DFT results

Crystal & Symmetry & Theory & Result \\
\hline
Li3Pt & Fm-3m, no. 225 & GGA-PBEsol & ρ 6.481 g cm⁻³ \\
BaSrZrTiO6 & F-43m, no. 216 & GGA-PBEsol & ρ 5.773 g cm⁻³; mean distance to the closest neighbouring atom 2.155 angstrom; lattice parameter along the a axis 8.089 angstrom; ⟨dNN⟩ (Zr site, 6-fold coordination) 2.081 angstrom \\